First-principles data

Q: What does r²SCAN+rVV10 give for ZnAs2F8 [C2/c]?
A: The in-plane electron mass is 0.85 mₑ, the electron effective mass for density of states calculations is 1.7 mₑ, the effective DOS Nc (T = 300 K) is 5.8e+19 cm^-3, the energy separation to the next conduction band is 0.41 eV, the mh is 6.9 mₑ and the hole eff. mass (in-plane) is 5.3 mₑ.